Simulation summary

Crystal  Symmetry  System  Theory  Outward relaxation of surface Al atoms relative to the slab center [Å]
Al₄Co₂Mn  R-3m  (0001) slab, top layer Al, then Co  r2SCAN meta-GGA  -0.10